Computed values

monoclinic Br3C2Ce2I2Sm2 (space group C2/m, No. 12)
functional: r²SCAN+rVV10
nearest neighbours (C–C): 1.39 Å
nearest neighbours (Sm–C): 2.24 Å
nearest neighbours (Ce–C): 2.67 Å
nearest neighbours (Sm–Br): 2.91 Å
nearest neighbours (Ce–Br): 3.10 Å
nearest neighbours (Sm–I): 3.14 Å